Calculated properties

In$_2$Al$_4$N$_5$P [P3m1, #156] / r2SCAN meta-GGA (remark: without LO-TO splitting) / highest Γ-point phonon frequency 808 cm^-1